Computed values

HSE06 predicts that Fe3Ni2 (Pmna) has a density of states within about 0.2 eV of the Fermi level of 0.391 states/eV per atom, a spin polarisation near the Fermi level of -44.51 % and a largest spin moment on one atom of 3.158 μB. Experimentally, Fe0.6Ni0.4 (alloy, Fm-3m) has an ordered moment of 2.44 μB (polycrystal, for Fe, 298 K, disordered, neutron scattering).
HSE06 predicts that the (110) surface of TaCoNiAl (F-43m) (8.3 Å thick film) has a density of states within about 0.2 eV of the Fermi level of 0.527 states/eV per atom.
r2SCAN+SOC gives the (001) surface of HfTa$_{5}$Mo$_{6}$ (Immm) (20.4 Å thick film) a density of states within about 0.2 eV of the Fermi level of 0.854 states/eV per atom.
HSE06 gives the (100) surface of Ta$_{2}$Nb$_{4}$CN$_{5}$ (C2/m) (16.9 Å thick film) a density of states within about 0.2 eV of the Fermi level of 0.230 states/eV per atom.
LDA predicts that the (110) surface of Cu$_{2}$HgSiSe$_{2}$Te$_{2}$ (Fmm2) (8.9 Å thick film) has a density of states within about 0.2 eV of the Fermi level of 0.708 states/eV per atom.
r2SCAN+SOC predicts that the (110) surface of Mg2Hf2Ti (I4/mmm) (8.5 Å film) has a density of states within about 0.2 eV of the Fermi level of 0.945 states/eV per atom.
r2SCAN gives the (100) surface of PuMn$_{2}$Si$_{2}$ (I4/mmm) (7.6 Å thick film) a density of states within about 0.2 eV of the Fermi level of 0.851 states/eV per atom, a spin polarisation near the Fermi level of 40.40 % and a largest spin moment on one atom of 5.162 μB.
PBEsol gives the (100) surface of ScCoNiGe$_{2}$ (I-4m2) (5.7 Å thick film) a density of states within about 0.2 eV of the Fermi level of 0.778 states/eV per atom and a largest spin moment on one atom of 0.000 μB.
r2SCAN predicts that the (10-10) surface of TaWCo4 (P63mc) (4.0 Å film) has a density of states within about 0.2 eV of the Fermi level of 0.784 states/eV per atom, a spin polarisation near the Fermi level of -25.05 % and a largest spin moment on one atom of 1.909 μB.
vdW-DF3-opt2 predicts that BaAu2GaGe (P4/nmm) has a density of states within about 0.2 eV of the Fermi level of 0.485 states/eV per atom.
r2SCAN predicts that the (110) surface of TiNb$_{2}$CN$_{2}$ (I4/mmm) (6.5 Å thick film) has a density of states within about 0.2 eV of the Fermi level of 0.442 states/eV per atom.
HISS gives a film with its surfaces parallel to the (10-10) planes of YPt$_{2}$Sn (~12 Å thick, outermost Pt replaced by Au) a density of states within about 0.2 eV of the Fermi level of 0.371 states/eV per atom.
r2SCAN gives the (001) surface of HfTa$_{2}$Nb$_{2}$C$_{5}$ (C2/m) (10.0 Å thick film) a density of states within about 0.2 eV of the Fermi level of 0.293 states/eV per atom.
LDA gives TiRu$_{2}$Al (P4/mmm) a density of states within about 0.2 eV of the Fermi level of 0.642 states/eV per atom and a mean Fermi velocity of 3.894 10⁵ m/s.
PBEsol gives the (001) surface of Ni3Sn (Pmmn) (4.5 Å film) a density of states within about 0.2 eV of the Fermi level of 1.386 states/eV per atom.
r2SCAN+rVV10 predicts that the (110) surface of Hf3Fe2Cu (P4/mmm) (4.4 Å film) (remark: doubtful) has a density of states within about 0.2 eV of the Fermi level of 0.781 states/eV per atom.